Task: estimate the DFT-PBE result for AgCoAl (I4mm) (biaxially strained by +3% in the (001) plane).
Answer: density of electronic states g(E) within roughly 0.2 eV on either side of the Fermi level 0.489 states/eV per atom

Task: estimate the DFT-r2SCAN result for ScGa3C3 (P-6m2) (on the lattice of ScIn3C3).
Answer: density of electronic states g(E) within roughly 0.2 eV on either side of the Fermi level 0.551 states/eV per atom

Task: estimate the DFT-PBEsol result for PtAs$_{2}$ (Pnnm) (fixed NiAs$_{2}$ cell).
Answer: density of electronic states g(E) within roughly 0.2 eV on either side of the Fermi level 0.094 states/eV per atom

Q: What does r2SCAN+rVV10 give for VTa2NbC4 (Pmm2) (-2.25% uniaxial strain along [100]) (remark: doubtful: the average over energy may be far from the value at the Fermi level itself, and can even change the other way)?
A: The density of electronic states g(E) within roughly 0.2 eV on either side of the Fermi level is 0.387 states/eV per atom.

Task: estimate the revPBE result for Mg4In2SbAs (P4/mmm) (remark: doubtful).
Answer: density of electronic states g(E) within roughly 0.2 eV on either side of the Fermi level 0.450 states/eV per atom

Q: What does DFT-PBE give for B2 AuZn (Pm$\bar{3}$m)?
A: The density of electronic states g(E) within roughly 0.2 eV on either side of the Fermi level is 0.238 states/eV per atom, the average electron speed at the Fermi level is 14.58 10⁵ m/s, the free-carrier plasma energy averaged over all directions is 9.494 eV and the (ρλ)_avg over directions is 8.180 10⁻¹⁶ Ω m².

Task: estimate the PBEsol+U result for TiVO4 (I-4m2) (started as I-4m2).
Answer: density of electronic states g(E) within roughly 0.2 eV on either side of the Fermi level 0.514 states/eV per atom, spin polarization near the Fermi level 100 % and maximum atom-resolved spin moment 1.154 μB

Task: estimate the DFT-r2SCAN result for WP$_{2}$ (I4/mmm).
Answer: density of electronic states g(E) within roughly 0.2 eV on either side of the Fermi level 0.529 states/eV per atom and average electron speed at the Fermi level 7.123 10⁵ m/s

Task: estimate the SCAN result for Ta (Im-3m) (+3.38% shear strain between [110] and [001]).
Answer: density of electronic states g(E) within roughly 0.2 eV on either side of the Fermi level 1.307 states/eV per atom, average electron speed at the Fermi level 6.163 10⁵ m/s, energy difference ΔE with respect to the unstrained lattice 3.878 meV/atom and shear component of the stress tensor 2.015 GPa

Task: estimate the DFT-PBEsol result for Cu$_{2}$SnO$_{4}$ (I$\bar{4}$2m).
Answer: density of electronic states g(E) within roughly 0.2 eV on either side of the Fermi level 0.333 states/eV per atom

Q: What does DFT-PBEsol give for a sheet of MoReS4 (+3% biaxial strain in its plane)?
A: The density of electronic states g(E) within roughly 0.2 eV on either side of the Fermi level is 0.574 states/eV per atom, the energy difference ΔE with respect to the unstrained lattice is 16.22 meV/atom and the average in-plane stress (tensile positive) is 2.442 N/m.

Q: What does DFT-PBEsol give for MnCoSb$_{4}$ (P2/m) (-2% [100] uniaxial strain)?
A: The density of electronic states g(E) within roughly 0.2 eV on either side of the Fermi level is 0.483 states/eV per atom, the spin polarization near the Fermi level is -35.30 %, the maximum atom-resolved spin moment is 2.130 μB, the energy difference ΔE with respect to the unstrained lattice is 2.210 meV/atom and the uniaxial stress σ (positive in tension) is -1.841 GPa.

Q: What does PBE+D3(BJ) give for AuBiO$_{2}$ (P4mm) (fixed AgBiO$_{2}$ cell) (remark: doubtful)?
A: The density of electronic states g(E) within roughly 0.2 eV on either side of the Fermi level is 0.156 states/eV per atom.

Q: What does DFT-PBE give for PrTiO3 (R-3c) (-1% biaxial strain in the (0001) plane)?
A: The density of electronic states g(E) within roughly 0.2 eV on either side of the Fermi level is 1.122 states/eV per atom, the spin polarization near the Fermi level is 72.76 %, the maximum atom-resolved spin moment is 2.181 μB, the energy difference ΔE with respect to the unstrained lattice is 2.490 meV/atom and the mean biaxial stress (tension positive) is -3.165 GPa.
As measured, unstrained PrTiO3 (phase not stated) has an ordered moment of 1.35 μB (for Pr, 7 K, neutron diffraction).

Q: What does DFT-PBEsol give for a free-standing 2D crystal of CdWMoO$_{6}$?
A: The density of electronic states g(E) within roughly 0.2 eV on either side of the Fermi level is 0.392 states/eV per atom.

Q: What does RPBE give for Ni$_{2}$GaAs (Pmc2$_{1}$) (biaxially strained by +1% in the (001) plane)?
A: The density of electronic states g(E) within roughly 0.2 eV on either side of the Fermi level is 0.362 states/eV per atom.

Task: estimate the DFT-PBE result for PdNi$_{5}$Sn$_{2}$ (Pmm2) (fixed PdAg$_{5}$Sn$_{2}$ cell).
Answer: density of electronic states g(E) within roughly 0.2 eV on either side of the Fermi level 1.248 states/eV per atom, spin polarization near the Fermi level -27.13 % and maximum atom-resolved spin moment 0.434 μB

Q: What does DFT-PBE give for GePb$_{2}$C$_{2}$ (R3m)?
A: The density of electronic states g(E) within roughly 0.2 eV on either side of the Fermi level is 0.345 states/eV per atom.

Task: estimate the DFT-PBEsol result for PtPdSi$_{2}$ (Pmn2$_{1}$) (-3% [010] uniaxial strain).
Answer: density of electronic states g(E) within roughly 0.2 eV on either side of the Fermi level 0.235 states/eV per atom, energy difference ΔE with respect to the unstrained lattice 9.029 meV/atom and uniaxial stress σ (positive in tension) -6.691 GPa

Q: What does DFT-r2SCAN give for Ru (Im-3m)?
A: The density of electronic states g(E) within roughly 0.2 eV on either side of the Fermi level is 1.805 states/eV per atom, the average electron speed at the Fermi level is 3.946 10⁵ m/s and the energy with respect to the hexagonal close-packed structure is 652.4 meV/atom.

Task: estimate the DFT-r2SCAN result for RhIrO$_{4}$ (Cmmm) (-0.8% [001] uniaxial strain).
Answer: density of electronic states g(E) within roughly 0.2 eV on either side of the Fermi level 0.492 states/eV per atom

Task: estimate the BLYP result for a sheet of Nb₂ReS₆.
Answer: density of electronic states g(E) within roughly 0.2 eV on either side of the Fermi level 0.361 states/eV per atom

Q: What does DFT (LDA) give for Ga$_{3}$NPAs (P3m1)?
A: The density of electronic states g(E) within roughly 0.2 eV on either side of the Fermi level is 0.090 states/eV per atom.

Q: What does DFT-PBEsol give for hcp Pt (P63/mmc) (+4.5% biaxial strain in the (0001) plane) (remark: doubtful)?
A: The density of electronic states g(E) within roughly 0.2 eV on either side of the Fermi level is 2.241 states/eV per atom.

Task: estimate the DFT-PBE result for TiN.
Answer: density of electronic states g(E) within roughly 0.2 eV on either side of the Fermi level 0.428 states/eV per atom and average electron speed at the Fermi level 6.971 10⁵ m/s

Task: estimate the DFT-PBEsol result for Sr$_{2}$TiFeO$_{6}$ (P4/mmm).
Answer: density of electronic states g(E) within roughly 0.2 eV on either side of the Fermi level 0.181 states/eV per atom, spin polarization near the Fermi level -53.36 % and maximum atom-resolved spin moment 2.510 μB

Q: What does AM05 give for Hf$_{3}$TiN$_{4}$ (Pm$\bar{3}$m) (+1.5% axial strain along [111] at fixed cross-section)?
A: The density of electronic states g(E) within roughly 0.2 eV on either side of the Fermi level is 0.390 states/eV per atom.

Task: estimate the DFT-PBEsol result for PtCu2 (P-3m1).
Answer: density of electronic states g(E) within roughly 0.2 eV on either side of the Fermi level 0.346 states/eV per atom, average electron speed at the Fermi level 8.430 10⁵ m/s, free-carrier plasma energy averaged over all directions 7.259 eV, intraband plasma energy for polarisation parallel to the basal plane 7.712 eV, intraband plasma energy for polarisation parallel to the c axis 6.255 eV and (ρλ)_avg over directions 8.049 10⁻¹⁶ Ω m²

Q: What does DFT-r2SCAN give for Zr$_{2}$TaNb$_{2}$N$_{5}$ (R3m)?
A: The density of electronic states g(E) within roughly 0.2 eV on either side of the Fermi level is 0.389 states/eV per atom.

Task: estimate the DFT-PBE result for ZrWGe$_{2}$Si$_{2}$ (Amm2).
Answer: density of electronic states g(E) within roughly 0.2 eV on either side of the Fermi level 0.362 states/eV per atom

Task: estimate the BLYP result for Co2OS (P-6m2) (at 10 GPa).
Answer: density of electronic states g(E) within roughly 0.2 eV on either side of the Fermi level 0.703 states/eV per atom and average electron speed at the Fermi level 1.849 10⁵ m/s

Q: What does WC give for B2 AuCd (Pm$\bar{3}$m) (biaxially strained by +0.5% in the (110) plane)?
A: The density of electronic states g(E) within roughly 0.2 eV on either side of the Fermi level is 0.250 states/eV per atom and the average electron speed at the Fermi level is 15.03 10⁵ m/s.